Calculated properties

| Crystal | Space group | Case | Theory | Result |
|---|---|---|---|---|
| ordered Mg₀.₅Zn₀.₅Se | P3m1 | Cd_Zn center, 1 in 9 | DFT-PBEsol | cell parameter a 4.107 Å; cell length c 6.727 Å; average distance from the impurity site to the 4 nearest atoms 2.638 Å; relative change in mean atomic volume 1.305 % |
| WSeTe | - | nanosheet | DFT-PBEsol | cell parameter a 3.381 Å; thickness between the outermost atoms 3.488 Å |
| LiGaCl4 | C2/m | - | PBE+D3(BJ) | cell parameter a 11.86 Å; b-axis lattice constant 3.555 Å; cell length c 6.117 Å; theoretical density 2.870 g/cm3; average distance from each atom to its closest neighbor 2.382 Å; conventional unit cell angle β 101.5 deg |
| LaCuOS | P4/nmm | As_S center, 1 in 8 | DFT-r2SCAN | cell parameter a 3.984 Å; cell length c 8.594 Å; average distance from the impurity site to the 4 nearest atoms 2.411 Å; relative change in mean atomic volume 1.165 % |
| VNiSi | F4̄3m | Ta_V center, 1 in 8 | DFT-PBE | cell parameter a 5.512 Å; average distance from the impurity site to the 4 nearest atoms 2.401 Å; relative change in mean atomic volume 1.681 % |
| NaLiTa₂O₆ | R3 | W_Ta center (site 2 of 2), 1 in 8 | DFT-PBEsol | cell parameter a 5.353 Å; cell length c 13.68 Å; average distance from the impurity site to the 6 nearest atoms 1.941 Å; relative change in mean atomic volume -0.018 % |
| InAlPSb | P4̄m2 | S_P center (next to 4 Al), 1 in 8 | DFT-PBEsol | cell parameter a 4.273 Å; cell length c 11.87 Å; average distance from the impurity site to the 4 nearest atoms 2.496 Å; relative change in mean atomic volume 0.237 % |
| Sb₄SSeTe₄ | Pm | - | PBE+D3(BJ) | cell parameter a 7.219 Å; b-axis lattice constant 4.166 Å; cell length c 9.972 Å; theoretical density 6.320 g/cm3; average distance from each atom to its closest neighbor 2.898 Å; conventional unit cell angle β 103.8 deg |
| HfSn₂S₅Se | - | nanosheet | DFT-PBEsol | cell parameter a 3.650 Å; b-axis lattice constant 19.05 Å; thickness between the outermost atoms 3.094 Å |
| Ga2SbBi | I-42d | - | DFT-PBE | cell parameter a 6.332 Å; cell length c 12.65 Å; theoretical density 6.155 g/cm3; average distance from each atom to its closest neighbor 2.722 Å; average nearest-neighbor distance around Ga (CN = 4) 2.742 Å |
| TiO₂-II | - | Pd_Ti center, 1 in 8 | DFT-r2SCAN | cell parameter a 4.538 Å; b-axis lattice constant 5.517 Å; cell length c 4.942 Å; average distance from the impurity site to the 6 nearest atoms 1.997 Å; relative change in mean atomic volume 0.449 % |
| Cr5P4I4 | P3m1 | Br substituting for I (3-fold site), 1 in 8 | DFT-PBEsol | cell parameter a 7.246 Å; cell length c 5.913 Å; average distance from the impurity site to the 3 nearest atoms 2.588 Å; relative change in mean atomic volume -0.285 % |